Ba2S5Y2 (space group C2/m, no. 12) was studied in r2SCAN meta-GGA, where its calculated smallest valence-to-conduction band separation at the same k-point equals 1.23 eV.

Within r²SCAN+rVV10, Ag2RhSe5Si (space group P21/m, no. 11) is found to have a calculated smallest valence-to-conduction band separation at the same k-point of 0.92 eV.

BeFe(SCN)4 (space group P2/m) was studied in HSE06 hybrid DFT, where its calculated smallest valence-to-conduction band separation at the same k-point equals 3.21 eV.

Ge2ON2 (space group Pmma) was studied in r2SCAN meta-GGA, where its calculated smallest valence-to-conduction band separation at the same k-point equals 0.51 eV.

Measurements on InLiS2 (Pna21) find a band gap of 3.54 eV (single crystal). chalcopyrite InLiS2 was studied in HSE06 hybrid DFT, where its calculated smallest valence-to-conduction band separation at the same k-point equals 3.31 eV.

Within HSE06 hybrid DFT, Ba3F12In2 (space group P4/mbm, no. 127) is found to have a calculated smallest valence-to-conduction band separation at the same k-point of 7.05 eV.

Within HSE06 hybrid DFT, Cu3O3Y (space group Pnna, no. 52) is found to have a calculated smallest valence-to-conduction band separation at the same k-point of 2.97 eV and a density ρ of 5.69 g/cc.

CrLiMnS3 (space group R3c, no. 161) was studied in HSE06 hybrid DFT, where its calculated smallest valence-to-conduction band separation at the same k-point equals 1.35 eV.